First-principles data

[HSE] PdPtSn4 intermetallic (space group P4/mmm, tetragonal): lowest optical phonon frequency at Γ (imaginary shown as negative) = 70.23 cm^-1
[LDA] silver indium chloride AgInCl4 (space group I-4, tetragonal): E_f = -1.0 eV per atom
[HSE] Y2Mn2CoCuGe4 (space group C222, orthorhombic): computed E_gap = 0.0 eV
[GGA-PBEsol] hexagonal barium bromide, uniaxial [1-100] strain of -3%: static dielectric constant = 12
[HSE] PTe (space group I4/mmm, tetragonal): volume per atom = 25 A^3/atom
[PBEsol+D3(BJ)] Li2ZnCl2Br2 (space group Cmmm, orthorhombic) (remark: without LO-TO splitting): maximum zone-center phonon frequency (no LO-TO splitting) = 370 cm^-1
[r²SCAN] potassium lithium copper bromide KLiCu2Br4 (space group I222, orthorhombic): lowest optical phonon frequency at Γ (imaginary shown as negative) = 35.87 cm^-1
[GGA-PBEsol] tantalum titanium tungsten carbide TaTi2W3C3 (space group P3m1, trigonal): lowest optical phonon frequency at Γ (imaginary shown as negative) = 40.25 cm^-1, basal-plane ρe-ph at 300 K = 32.90 micro-ohm cm, e-ph resistivity at 300 K (I ∥ c) = 37.11 micro-ohm cm, electron-phonon mass enhancement parameter λ = 0.665, conduction-electron mean free path at 300 K = 6.099 nm
[r²SCAN+SOC] Mg2Cd3Se3Te2 (space group R3m, rhombohedral), uniaxial [0001] strain of -2.4%: computed E_gap = 0.7 eV
[GGA-PBEsol] MnNi2Pt9 intermetallic (space group P-3m1, trigonal): volume per atom = 14 A^3/atom
[HSE] zinc titanium tin oxide Zn2TiSnO6 (space group R3, rhombohedral), fixed Zn2HfSnO6 cell: lowest optical phonon frequency at Γ (imaginary shown as negative) = 67.76 cm^-1
[HSE06+D3(BJ)] niobium tin sulfide NbSn3S8 (space group P-3m1, trigonal), at a pressure of 0.5 GPa: computed E_gap = 0.0 eV
[r²SCAN+SOC] NbTi2Mo3 intermetallic (space group Amm2, orthorhombic): volume per atom = 16 A^3/atom
[PBE0+SOC] In4AsPSb2 (space group I-4, tetragonal): volume per atom = 31 A^3/atom
[HSE] cesium gold magnesium telluride CsAuMgTe2 (space group Cmme, orthorhombic), (010) in-plane biaxial strain of +3%: lowest optical phonon frequency at Γ (imaginary shown as negative) = 20.70 cm^-1
[LDA] Cr2Tl intermetallic (space group I4/mmm, tetragonal): lowest optical phonon frequency at Γ (imaginary shown as negative) = 123.3 cm^-1